First-principles data

Task: estimate the r2SCAN+rVV10 result for a (201)-oriented surface of SrBi2O4 [C2/m, #12] (terminated by Bi over O).
Answer: tensile surface stress averaged over directions 0.1 N/m

Task: estimate the DFT (r2SCAN) result for a (110)-oriented surface of U2Co2Al [P4/mbm, #127] (terminated by a half-occupied layer of U2Co2 over Co).
Answer: tensile surface stress averaged over directions 1.3 N/m

Task: estimate the r2SCAN+rVV10 result for a (100)-oriented surface of NaErCl4 [P2/c, #13] (terminated by a half-occupied layer of Na over Cl) (remark: 4f levels left out).
Answer: tensile surface stress averaged over directions -0.4 N/m

Task: estimate the DFT (r2SCAN) result for a (31-1)-oriented surface of Er2Mo2C3 [C2/m, #12] (terminated by Mo over Er2C3).
Answer: tensile surface stress averaged over directions 1.3 N/m

Task: estimate the r2SCAN+rVV10 result for the (110) surface of Ag2BeSnTe4 [I-42m] (ending in half a plane of Ag over Te).
Answer: tensile surface stress averaged over directions 0.2 N/m

Q: What does DFT (r2SCAN) give for a (103)-oriented surface of CaCo2As2 [I4/mmm, #139] (terminated by Co over As)?
A: The tensile surface stress averaged over directions is 0.9 N/m.

Q: What does DFT (r2SCAN) give for a (10-10)-oriented surface of GdAgGe [P-62m, #189] (terminated by a half-occupied layer of GdAgGe over Ag)?
A: The tensile surface stress averaged over directions is 0.4 N/m.

Task: estimate the DFT (r2SCAN) result for a (100)-oriented surface of CsCl-type ScPt (terminated by a half-occupied layer of Pt over Sc).
Answer: tensile surface stress averaged over directions 1.4 N/m